Computed values

When interstitial H next to interstitial N in 4H-SiC (space group P63mc) (net spin 1 μB at charge +1 and 0 μB at charge 0) is calculated with HISS + one-dimensional multiphonon theory with HSE06 coupling (remark: such values missed their lab check badly, and real capture can be far faster), the direct multiphonon hole capture cross-section at room temperature, charge state 0 is 2e-15 cm².
When SiHF adsorbed on Mo/Si-terminated tetragonal MoSi2(110) is calculated with RPBE//rev-vdW-DF2 (remark: the same calculation in rev-vdW-DF2 missed its lab check), the ΔE_form with HF, SiH4 and H2 gases as the energy reference is -1.51 eV.
We ran HSE06 on interstitial H near the interface of amorphous SiO2 on amorphous InGaZnO4 (model 2) (within amorphous SiO2, 1.5 Å off interface 1, attached to 1 O in charge state q = +1, to 1 O in charge state q = -1) (remark: one site in one model; the H stays a proton, with its electrons on the stack's own atoms) and found that its total spin magnetic moment (q = -1) is 0.00 Bohr magnetons, its shortest interatomic distance from the H atom to a bonded neighbour, O, charge state -1 is 0.964 angstrom and its IAO charge on the hydrogen atom (q = -1) is 0.43 e.
When a Si atom (bonded to N and 3 C) of intact adsorbed trimethyl(pyrrolidino)silane on amorphous Al2O3 with 7.2 OH groups/nm² (coverage 0.90 × 10¹⁴ cm⁻²) is calculated with r2SCAN+rVV10 (remark: one small patch, and a learned potential made the glass; the surface is metastable, as it has a lower form; a bond of the surface opens), the bonded Si–N distance is 1.82 angstrom, the minimum bond distance r_min(Si–C) is 1.85 angstrom, the longest Si-C bond distance is 1.88 angstrom and the height above the topmost non-hydrogen atom of the adsorbate-free surface is 1.0 angstrom.
We ran PBEsol ΔSCF on r2SCAN+rVV10 geometries on a surface Zn atom (bonded to 3 O, and to N of the adsorbate; 1.6 Å below the adsorbate-free surface's top heavy atom) beside reacted SiH3(NMe2) (split into C2H8NSi (on O and Zn) and H (on Ga)) on bare a-InGaZnO4 (coverage 0.86 × 10¹⁴ cm⁻²) (remark: its lab check passed, but had no case like this; one small patch, and a learned potential made the glass; other products may be lower) and found that its Zn 2p3/2 chemical shift referenced to the substrate's own Zn 2p3/2 line is 0.15 eV.
When the reaction PHC(CH3)3* → PH* + H* + CH2C(CH3)2(g) (β-hydride elimination; the group's β H atom goes to a surface Si atom that is three or more bonds from its site) at the two atoms of one dimer (Si-PHC(CH3)3 and Si-H) on otherwise bare Si(001)-(2×1) (2.36 nm² surface cell) is calculated with r2SCAN+rVV10 (remark: the surface rearranged as it relaxed), the interatomic distance of the newly created H-Si bond in the reaction product is 1.49 angstrom.
When the loss of I⁻ from the loosely bound NOI⁻ complex to give NO in the gas phase is calculated with ωB97M-V//ωB97X-D3(BJ) (remark: not checked against measurements), the dissociation energy (T = 0 K) is 0.13 eV.
We ran rev-vdW-DF2 on the reaction SiH4* → SiH3* + H* on Si-terminated ZrSi2(021) (axes c < a < b) (remark: not checked against measurements) and found that its energy change of the surface reaction, each species adsorbed on its own is -1.35 eV.
When OH adsorbed on bare Cu(111) (coverage 1.14 per nm², intact) is calculated with r2SCAN+rVV10, the total Bader charge summed over the adsorbate atoms, net of nuclear charge is -0.61 e, the adsorption-induced work function change is -0.48 eV and the absolute Hirshfeld spin moment of the adsorbate is 0.00 Bohr magnetons.
When Ruddlesden-Popper Sr3Ti2O7 ((001) film clamped to the lattice of SrMoO3, space group Cmc21, the ideal Ruddlesden-Popper cell's axes a ≤ b) is calculated with PBEsol (remark: not checked against measurements; functionals give different space groups), the lattice parameter a is 3.951 angstrom, the b-axis length is 3.951 angstrom, the lattice constant c is 19.991 angstrom, the volume per formula unit is 156.04 Å^3 and the average cation–anion–cation bond angle between linked octahedra is 174.8 degrees.
When the initial uptake of Mo(CO)6 after the inhibitor bis(dimethylamino)dimethylsilane (100 Pa; a layer with a one-molecule gap in each cell wherever it stays) on bare W(110) versus amorphous Si3N4 with 4.3 NH2 and 4.3 NH per nm² (precursor at 10 Pa) is calculated with transition-state theory on rev-vdW-DF2//r2SCAN+rVV10 (no better than guessing on published processes) (remark: this method missed its lab check on sticking probabilities; first steps on ideal surfaces, not a film's selectivity; one patch of a glass that a learned potential made; the slab has a lower form; this approach missed its lab check on selectivity; uptake on W(110) may be too high), the log10(R_W(110)/R_Si3N4) for uptake at 150 °C is 13.2, the log10(R_W(110)/R_Si3N4) for uptake at 250 °C is 11.5 and the log10(R_W(110)/R_Si3N4) for uptake at 350 °C is 10.3.
We ran r2SCAN on antipolar Pbca-ZrO2 with 6.25% of the host cations replaced by silicon (-1% biaxial strain relative to the polar phase's (111) plane, lowest-energy orientation for this phase, one Zr30Si2O64 SQS cell) (remark: not checked against measurements) and found that its minimum pseudocubic lattice parameter is 5.028 angstrom, its length of the middle pseudocubic axis is 5.068 angstrom and its maximum pseudocubic lattice parameter is 5.233 angstrom.
We ran r2SCAN on zinc oxide (space group P63mc, #186) (wurtzite phase, under pure shear stress on the (10-10) plane in the [-12-10] direction) and found that its separation of the zinc–oxygen neighbours most extended by the load when sheared to 0% strain is 1.973 angstrom, its separation of the zinc–oxygen neighbours most extended by the load when sheared to 1.4% strain is 1.973 angstrom, its separation of the zinc–oxygen neighbours most extended by the load when sheared to 3.5% strain is 1.974 angstrom, its separation of the zinc–oxygen neighbours most extended by the load when sheared to 7% strain is 1.974 angstrom, its separation of the zinc–oxygen neighbours most extended by the load when sheared to 10.5% strain is 1.976 angstrom and its separation of the zinc–oxygen neighbours most extended by the load when sheared to 14% strain is 1.978 angstrom.
We ran ωB97M-V without VV10//ωB97X-D3(BJ) on gaseous Si2 (name: disilicon) (remark: not checked against measurements) and found that its average static electronic dipole polarizability is 13.1 Å^3.
When H2O(ads) → OH(ads) + H(ads) on TiN(100) with mixed N/Ti termination is calculated with r2SCAN+rVV10//rev-vdW-DF2 (remark: the same calculation in rev-vdW-DF2 missed its lab check), the activation barrier relative to the adsorbed reactant is 0.39 eV and the transition-state energy relative to the gas-phase reactant is -0.32 eV.
When the reaction HfCp(NMe2)3 → C11H22HfN3* + H* (by C-H scission; HfCp(NMe2)3 = (cyclopentadienyl)tris(dimethylamido)hafnium) at a full inhibitor layer of (dimethylamino)trimethylsilane (bound by SiMe3(NMe2) → SiC5H14N* + ½ H2; 1.9 per nm²), less one molecule per cell, on clean (0001) surface of ruthenium (supercell area 1.57 nm², p_gas = 10 Pa) is calculated with transition-state theory on r2SCAN+rVV10 (remark: not checked against measurements; with estimated vibrations), the Arrhenius activation energy for reaction from the adsorbed state (250 °C) is 0.43 eV, the log10 of the pre-exponential factor for the reaction from the adsorbed state in s⁻¹ at 250 °C is 13.1, the log10 of the forward rate constant from the adsorbed state (s⁻¹) at 250 °C is 8.9, the base-10 logarithm of the reverse rate coefficient in s⁻¹ at 250 °C is 3.8 and the log10 of the reaction probability at 250 °C is 0.0.
When the etch step (*O)2SiF2 + CH3F(g) → (*O)SiF3 + *OCH3 (CH3F breaking the Si-O back bond) on a-SiO2 (4.1 F/nm²) (at the Si atom initially bonded to two F (1.56, 1.58 Å) and two O (1.60, 1.61 Å), 1.61 Å bond cleaved, 1.45 nm² surface cell) is calculated with r2SCAN+rVV10 (remark: one patch of a glass that a learned potential made; one site of one small amorphous model; the surface is metastable, as it has a lower form; charges from the smooth valence density), the transition-state Bader charge q of the reacting oxygen atom is -1.52 e, the transition-state Bader charge q of the reacting silicon atom is 3.29 e, the transition-state Bader charge q of the reacting carbon atom is 0.08 e and the transition-state Bader charge q of the reacting fluorine atom is -0.76 e.
We ran HSE06 on ZrO2 in the polar orthorhombic Pca2₁ phase with Y on 6.25% of the cation sublattice, layered by filling adjacent cation planes ⊥ b in turn, and charge-compensating vacancies on 1.56% of O sites (Zr30Y2O63 supercell, cell shape and volume relaxed to zero stress) (remark: not checked against measurements) and found that its calculated bandgap (counting any defect levels) is 5.0 eV.
When V_O defect in amorphous In-Ga-Zn oxide, In/Ga/Zn = 5/1/6 (per-site values, averaged) is calculated with HISS (remark: a learned potential made the glass; leaves out levels buried in the valence band, so may be too shallow; some of its traps are shallow in r2SCAN, and may ionise in a larger cell), the occupied KS defect level relative to the CBM, charge state 0 is -1.46 eV.
When gaseous Sn(CH2tBu)Cl3 (name: trichloro(neopentyl)tin) is calculated with ωB97M-V//ωB97X-D3(BJ), the E(anion, optimized) − E(anion, neutral geometry) is -1.49 eV.
When an iodine atom occupying a phosphorus lattice site in indium phosphide (charge +2, defect conc. 1E20 cm-3, w/o free-carrier scattering) is calculated with HSE06 (partly with r2SCAN force constants) + T-matrix and Boltzmann transport (remark: the same calculation in r2SCAN missed its lab check on dopants that give free carriers; the defect's scattering is probably a little low), the lattice thermal conductivity at room temperature with a boundary scattering length of 20 nm is 3.49 W/m·K, the lattice thermal conductivity at room temperature with a boundary scattering length of 100 nm is 6.54 W/m·K and the lattice thermal conductivity at room temperature with a boundary scattering length of 1000 nm is 10.9 W/m·K.
When the elementary step Co(CH3N(CH2)CH2CH2N(CH3)CH3)Cl2* → CoCl2* + CH3N(CH2)CH2CH2N(CH3)CH3* over Al–Co-terminated CoAl(110) is calculated with rev-vdW-DF2 (remark: the barrier may be too low, as DFT didn't follow the whole path), the Co-N bond length in the transition state (breaking bond) is 2.64 angstrom, the magnitude of the imaginary vibrational wavenumber at the saddle point, slab kept rigid is 42 cm-1, the q_Bader(ads) at the TS is -1.64 e and the ΔZPE‡ (forward) is -0.06 eV.
We ran transition-state theory on rev-vdW-DF2//r2SCAN+rVV10 (no better than guessing on published processes) on the initial uptake of (cyclopentadienyl)tris(dimethylamido)hafnium after the inhibitor 1,2,4-triazole (100 Pa; a layer with a one-molecule gap in each cell wherever it stays) on clean Cu(111) vs. amorphous SiO2 with 4.1 OH/nm² (precursor supplied at 10 Pa) (remark: this method missed its lab check on sticking probabilities; first steps on ideal surfaces, not a film's selectivity; one patch of a glass that a learned potential made; the slab has a lower form; this approach missed its lab check on selectivity; uptake on Cu(111) may be too high) and found that its log10(R_Cu(111)/R_SiO2) for uptake at 150 °C is -1.5, its log10(R_Cu(111)/R_SiO2) for uptake at 250 °C is -2.5 and its log10(R_Cu(111)/R_SiO2) for uptake at 350 °C is -3.0.
We ran HSE06 on Ti on La's site next to a vacancy of La in hexagonal La2O3 (space group P-3m1) (in the lowest form on its migration path) (remark: not checked against measurements) and found that its defect relaxation volume in charge state -2 at EF = E_VBM is 1.2 Å^3 and its relaxation volume in charge state -2 with the Fermi level at the conduction band minimum is -0.5 Å^3.